Simulation summary

Within r²SCAN, Ga2In5P5As2 (R3m, #160) ((0001)-plane biaxial strain: +1.5%) is found to have a calculated bandgap energy of 0.47 eV.

Within GW (G0W0@HSE06), PtTiS2Se2 (C2/m, #12) (remark: doubtful) is found to have a calculated bandgap energy of 1.05 eV.

Within PBE0, half-Heusler SnRhTa ((001)-plane biaxial strain: +1.5%) is found to have a calculated bandgap energy of 2.18 eV.

ordered Al0.5Ga0.5Te (Cm, #8) was studied in LDA, where its calculated bandgap energy equals 1.08 eV.

VMg2I6 (P-31m, #162) was studied in LDA, where its calculated bandgap energy equals 1.03 eV.

iridium(III) fluoride (R-3c, #167) was studied in mBEEF, where its calculated bandgap energy equals 1.56 eV.

Within r²SCAN, BaZrIr (P4/nmm) is found to have a calculated bandgap energy of 0.00 eV.

Within M08-HX, ordered In0.2Al0.8P0.8Sb0.2 (R3m, #160) (ε_[11-20] = +3%, uniaxial) is found to have a calculated bandgap energy of 2.65 eV.